Calculated properties

Compound	Symmetry	System	Method	Atomic volume [Å³/atom]
Sn3P4	P-43m	ε_biax = +1.6% in the (111) plane	PET-OMAD-S+D3(BJ) (machine-learned potential)	23.8
InAlNSb	P3m1	-	r2SCAN	21.6